At the DFT (r2SCAN) level, MgLuPd4In2 in R-3m (+0.75% uniaxial strain along [0001]) shows an average transverse strain of -0.220 %.
At the DFT (r2SCAN) level, ScSbS in P4/nmm (+4.5% uniaxial strain along [001]) shows an average transverse strain of -0.608 %.
According to DFT-PBEsol, Dy2CuGa in P4/mmm (-2.25% uniaxial strain along [001]) (remark: not the ground state) has an average transverse strain of 0.837 %.
At the hybrid DFT (HSE06) level, AuVF6 in R-3 (+2% uniaxial strain along [0001]) shows an average transverse strain of -0.700 %.
According to HSE06+D3, Ga5Al3Se5S3 in P3m1 (+0.75% uniaxial strain along [1-100]) has an average transverse strain of -0.159 %.
According to DFT (r2SCAN), tetragonal rutile VO2 (+1.5% uniaxial strain along [110]) has an average transverse strain of -0.206 %.
At the r2SCAN+rVV10 level, Bi4SSeTe4 in R3m (+1% uniaxial strain along [11-20]) shows an average transverse strain of -0.335 %.
According to DFT (r2SCAN), Ti2GaN in P63/mmc (+2.25% uniaxial strain along [0001]) has an average transverse strain of -0.532 %.
At the DFT (r2SCAN) level, WRu2Ni3Al4 in P4mm (+2% uniaxial strain along [110]) shows an average transverse strain of -0.497 %.
According to hybrid DFT (HSE06), Hg2Zn3S5 in R3m (-3% uniaxial strain along [1-100]) has an average transverse strain of 0.966 %.
At the hybrid DFT (HSE06) level, Sr2RuFeO6 in C2/m (-0.5% uniaxial strain along [100]) shows an average transverse strain of 0.132 %.
According to DFT-PBEsol, Ta3Nb2CrC6 in P3m1 (-4.5% uniaxial strain along [1-100]) has an average transverse strain of 1.235 %.